Simulation summary

Calculations on BaNb4O15Pb2Sr2 [P3m1, No. 156] with r2SCANh (remark: doubtful: it includes the strain energy of another functional's geometry) yield a Ba3Pb2Nb4O15–Sr3Pb2Nb4O15 mixing energy (P3m1 endmembers as reference) of -3.935 meV/atom.